Benchmark for MnP-type PdSi (Pnma)

### Resistivity at 300 K
| source | value | notes |
|---|---|---|
| DFT (r2SCAN) | 15 μΩ cm | calculated |
| lab | 20 μΩ cm | - |

### Melting point
| source | value | notes |
|---|---|---|
| PET-MAD, by thermodynamic integration, by a universal potential | 1085 K | calculated |
| lab | 900 °C, or 1173 K | congruent |
| lab | 901 °C, or 1174 K | - |

### Formation energy
| source | value | notes |
|---|---|---|
| rev-vdW-DF2 | -0.527 eV/atom | calculated |
| r²SCAN+rVV10+SOC | -0.519 eV/atom | calculated |
| optB88-vdW | -0.424 eV/atom | calculated |
| r²SCAN+rVV10 | -0.519 eV/atom | calculated |
| hybrid DFT (HSE06) | -0.648 eV/atom | calculated |
| SCAN+rVV10 | -0.595 eV/atom | calculated |
| DFT (r2SCAN) | -0.51 eV/atom | calculated |
| rMS-RPBEl | -0.563 eV/atom | calculated |
| DFT-PBEsol | -0.626 eV/atom | calculated |
| DFT-PBE | -0.533 eV/atom | calculated |
| the RPA on formation and cohesion (on r²SCAN's orbitals) | -0.49 eV/atom | calculated |
| SevenNet-l3i5 (machine-learned potential) | -0.542 eV/atom | calculated |
| SOGGA | -0.678 eV/atom | calculated |
| DFT (LDA) | -0.62 eV/atom | calculated |
| lab | -57.7 kJ/mol, or -0.299 eV/atom | formation enthalpy, 298 K |
| lab | -57.8 kJ/mol, or -0.3 eV/atom | formation enthalpy |
| lab | -54 kJ/mol, or -0.28 eV/atom | formation enthalpy |